DFT results

When Sb substituting for Se in CuIn2AsSe2 (space group I-4m2) (1 in 10) is calculated with r2SCAN, the substitution energy is 1.54 eV. We ran r2SCAN on Pt substituting for Pd in Heusler TiPd2Sn (space group Fm-3m) (1 in 16) and found that its substitution energy is -0.25 eV. When a Pd_Co center in TiCoNiZn (space group #216) (substituted fraction x = 1/8) is calculated with r2SCAN (remark: doubtful), the substitution energy is -2.09 eV. We ran r²SCAN+SOC on a Hf_Sc center in Sc₂PdAu (space group #123) (substituted fraction x = 1/16) (remark: doubtful: it includes the strain energy of another functional's geometry) and found that its substitution energy is 0.73 eV.